r2SCAN+U run on rubidium niobate (RbNbO3) in P4mm finished: heat of formation = -2.80 eV/atom
DFT (r2SCAN) run on TiTcAl2 in Fm-3m finished: heat of formation = -0.37 eV/atom
r2SCAN+rVV10 run on Mn4CrS5 (manganese chromium sulfide) in C2221 finished: heat of formation = -0.99 eV/atom
r2SCAN+rVV10 run on MgPb2As2 (magnesium lead arsenide) in R-3m finished: heat of formation = -0.28 eV/atom
DFT-PBEsol run on Ca2HgTeO6 in P-1 finished: heat of formation = -1.85 eV/atom
r2SCAN+rVV10 run on KCrAs (potassium chromium arsenide) in P4/nmm finished: heat of formation = -0.42 eV/atom
DFT-PBE run on CsTlPb2F6 (cesium thallium lead fluoride) in Fm-3m finished: heat of formation = -2.27 eV/atom
DFT (r2SCAN) run on LiGdO2 (lithium gadolinium oxide) in P21/c finished: heat of formation = -3.01 eV/atom
DFT (r2SCAN) run on SrCaRu4As4 (strontium calcium ruthenium arsenide) in C2/m finished: heat of formation = -0.74 eV/atom
DFT (r2SCAN) run on Cs2Pb2(CO3)2(O2) in C2/m finished: heat of formation = -1.45 eV/atom
DFT (r2SCAN) run on RhAsTe in P213 finished: heat of formation = -0.55 eV/atom
DFT-PBE run on Fe2P-type barium diiodide finished: heat of formation = -1.81 eV/atom; vs measured: BaI2 (Pnma): formation enthalpy = -602 kJ/mol (298 K)
r2SCAN+U run on ZnNiCo3O8 in R3m finished: heat of formation = -1.10 eV/atom
DFT (r2SCAN) run on sodium nickel trifluoride (NaNiF3) in Pnma finished: heat of formation = -2.58 eV/atom
r2SCAN+rVV10 run on ZnMn4S5 (zinc manganese sulfide) in R3m finished: heat of formation = -1.07 eV/atom
DFT (r2SCAN) run on Rb2U2O7 in C2/m finished: heat of formation = -3.02 eV/atom; vs measured: Rb2U2O7 (phase not stated): formation enthalpy = -3232 kJ/mol (298.15 K, solution calorimetry)